Formula, Space group, Method, Remark, Enthalpy of formation [eV per atom]
MgNbCo2, P4/mmm, HSE06 hybrid DFT, doubtful: it includes the strain energy of another functional's geometry, -0.08